DFT results

Crystal & Space group & Case & Theory & Remark & Result & measured \\
\hline
Ti2Al & P-62m & neutral Ti vacancy (next to 6 Al and 6 Ti), 36-atom cell & AM05 & - & DOS near EF (about ±0.4 eV) 0.973 states/eV per atom & - \\
(101) LaNi4Si2 surface & I4/mcm & film thickness 10.3 Å & LDA & doubtful: it includes the strain energy of another functional's geometry & surface energy per unit area 2.03 J/m² & - \\
TiTaCr4 & F-43m & - & LDA & - & DOS near EF (about ±0.4 eV) 0.801 states/eV per atom & - \\
BaV2P2 & I4/mmm & molybdenum on the vanadium site (Mo(V)), sublattice concentration 1/10 & AM05 & doubtful: it includes the strain energy of another functional's geometry & substitutional energy 0.35 eV & - \\
(001) SrH4N2 surface & I41/amd & film thickness 5.5 Å & HSE06 & - & calculated Eg^dir 3.397 eV & - \\
Ti3NbN & R-3m & vanadium on the niobium site, sublattice concentration 1/7 & r²SCAN & - & lattice parameter along the a axis 5.880 Å; lattice parameter c 7.200 Å; average bond length at the dopant site (12 nearest neighbors) 2.905 Å; volumetric strain based on volume per atom -0.700 % & - \\
ErS & Fm-3m & - & GGA-PBEsol & not the ground state & magnetic moment per atom 1.12 Bohr magnetons per atom & - \\
YGa6 & P4/nbm & neutral gallium interstitial (Ga(i)), Ga-rich case, periodic cell with 28 atoms & GGA-PBEsol & doubtful & formation enthalpy 1.31 eV & - \\
Nb3TeI7 & P3m1 & 2D sheet, number of layers: 3 & HSE12s & doubtful: the gap is so narrow that the bands may be crossed or inverted & calculated bandgap 0.08 eV & - \\
ZrPtSe2Te2 & P-3m1 & neutral Se vacancy, 24-atom cell, from the pure elements & r2SCAN+D3(BJ) & - & formation enthalpy 3.87 eV & - \\
Mg2Zn4In3GaO12 & Pm & - & LDA & - & atomic volume 12.1 Å³ per atom & - \\
(11-20) MgLaPd2 surface & R-3m & film thickness 9.0 Å & HSE06 & - & DOS near EF (about ±0.2 eV) 0.486 states/eV per atom & - \\
Ge6S3Se2Te & Cm & neutral sulfur on the selenium site (S(Se)) (site 2 of 2), 36-atom supercell & CAM-B3LYP & - & calculated largest spacing between adjacent energy levels near the Fermi level 3.012 eV; calculated E_LUMO − E_HOMO 3.012 eV & - \\
Co (cobalt metal) & P6/mmm & (0001) facet, film thickness 8.8 Å & LDA & - & calculated bandgap 0.00 eV & bulk Co (phase not stated): band gap 0 eV (a metal, no gap) \\
Cs2SrCdAs2 & P-4m2 & germanium on the arsenic site (Ge(As)), sublattice concentration 1/16 & r2SCAN+rVV10 & - & substitutional energy 1.90 eV & - \\
Pt5InBi & P4/mmm & antimony on the bismuth site (Sb(Bi)), sublattice concentration 1/4 & optB88-vdW & - & DOS near EF (about ±0.4 eV) 0.364 states/eV per atom & - \\
Ti2TaGe6 & C222 & - & OFR2 & doubtful: it includes the strain energy of another functional's geometry & E_form -0.35 eV atom⁻¹ & - \\
Ga3N2P & Cmc21 & - & PBEsol+D3 & doubtful: it includes the strain energy of another functional's geometry & E_form -0.55 eV atom⁻¹ & - \\
(110) Fr2PdH6 surface & Fm-3m & film thickness 9.6 Å & GGA-PBEsol & - & EA 1.72 eV & - \\
Ca3ZnN & Pm-3m & O substituting for N, 1 in 8 & HSE06 & doubtful & substitutional energy -3.75 eV & - \\
cubic titanium trialuminide & - & chromium on the titanium site (Cr(Ti)), sublattice concentration 1/8 & r²SCAN & - & lattice parameter along the a axis 3.953 Å; average bond length at the dopant site (12 nearest neighbors) 2.779 Å; volumetric strain based on volume per atom -0.222 % & - \\
AgP2VS6 & - & neutral phosphorus on the sulfur site (P(S)) (site 3 of 3) in a sheet, 20-atom supercell & WC & not the ground state & DOS near EF (about ±0.4 eV) 0.336 states/eV per atom; spin polarization around the Fermi energy 30.94 % & - \\
(001) CaPtSi surface & P213 & film thickness 12.6 Å & rMS-RPBEl & doubtful: it includes the strain energy of another functional's geometry & surface energy per unit area 1.26 J/m² & - \\
DyAgPb & P63mc & - & HSE06 & - & DOS near EF (about ±0.2 eV) 0.115 states/eV per atom; spin polarization around the Fermi energy 35.21 %; largest on-site spin moment 5.056 μ_B & - \\